Simulation summary

Within PBE, a neutral Ti interstitial in Ti2CSn MAX phase (space group P63/mmc) (32-atom cell, from the pure elements) is found to have a formation enthalpy of 5.74 eV.
A neutral C vacancy defect (Vac_C) in Si3CGe2 (space group P3m1, trigonal) (24-atom host supercell, chemical potentials taken from the elemental phases) was studied in SevenNet-l3i5 (machine-learned potential), where its formation enthalpy equals -0.79 eV.
Within PBEsol, a neutral In vacancy defect (Vac_In) (next to 3 As and 3 P) in In3P2As (space group P-3m1, trigonal) (24-atom host supercell, chemical potentials taken from the elemental phases) (remark: doubtful) is found to have a formation enthalpy of 2.22 eV.
A neutral Bi-on-Sb antisite (Bi_Sb) (next to 3 Sb and 3 Te) in Ge2BiSb3Te8 (space group P1, triclinic) (28-atom host supercell, chemical potentials taken from the elemental phases) was studied in PBEsol, where its formation enthalpy equals -0.08 eV.
A neutral Ir vacancy defect (Vac_Ir) in TiIrO4 (space group Cmmm, orthorhombic) (24-atom host supercell, chemical potentials taken from the elemental phases) was studied in MACE-MPA-0 (machine-learned potential), where its formation enthalpy equals 2.11 eV.
A neutral Ta vacancy in TaTi3Si4 (space group Pmmm) (32-atom cell, from the pure elements) was studied in LAK (remark: doubtful: it includes the strain energy of another functional's geometry), where its formation enthalpy equals 0.91 eV.
The neutral Pt self-interstitial (Pt_i) in Pt5TlSi (space group P4/mmm, tetragonal) (+2.25% biaxial epitaxial strain on (001) (ordered-phase indexing), 28-atom simulation cell, elemental phases as reference) was studied in PET-OMAD-S (machine-learned potential), where its formation enthalpy equals 1.41 eV.
A neutral Pb vacancy defect (Vac_Pb) (8-fold site) in Pb3ZrTi2O9 (space group Pm, monoclinic) (30-atom host supercell, chemical potentials taken from the elemental phases) was studied in PBEsol, where its formation enthalpy equals 3.67 eV.
A neutral Mo-on-Al antisite (Mo_Al) in A15 Mo3Al (supercell of 32 atoms, under molybdenum-rich conditions) was studied in PBE, where its formation enthalpy equals 0.83 eV.
Within PBE, a neutral O vacancy defect (Vac_O) in Al3GaO6 (space group R-3, rhombohedral) (40-atom host supercell, chemical potentials taken from the elemental phases) is found to have a formation enthalpy of 5.56 eV.
A neutral Mo-on-S antisite (Mo_S) (site 1 of 3) in Mo4S3Se4Te (space group P3m1, trigonal) (36-atom host supercell, chemical potentials taken from the elemental phases) was studied in rev-vdW-DF2, where its formation enthalpy equals 5.03 eV.
Within r2SCAN+rVV10, a neutral F interstitial in SnSi4Ge5 (space group I-4m2) (30-atom cell, from the pure elements) is found to have a formation enthalpy of -1.87 eV.
Within PBEsol, a neutral Na vacancy defect (Vac_Na) in alpha-sodium cobalt oxide (28-atom host supercell, chemical potentials taken from the elemental phases) is found to have a formation enthalpy of 1.50 eV.
A neutral Si-on-Ge antisite (Si_Ge) in Ge3Si3N8 (space group P-6, hexagonal) (28-atom host supercell, chemical potentials taken from the elemental phases) was studied in SevenNet-l3i5 (machine-learned potential), where its formation enthalpy equals -2.44 eV.
Within PBE, a neutral N vacancy defect (Vac_N) (site 1 of 3) in YSc4N5 (space group Immm, orthorhombic) (30-atom host supercell, chemical potentials taken from the elemental phases) is found to have a formation enthalpy of 3.19 eV.
Within PBEsol, a neutral As vacancy (next to 3 Al and 1 In) in In2Ga3Al2As7 (space group P1) (28-atom cell, from the pure elements) is found to have a formation enthalpy of 3.20 eV.